Computed values

PBEsol on r2SCAN geometries predicts that Zr migration by the vacancy mechanism in Ni3Si (Pm-3m) (on Ni's site, paired with a vacancy of Ni) (remark: the same calculation in r2SCAN missed its lab check) has an activation energy of diffusion at a fixed vacancy concentration of 0.67 eV.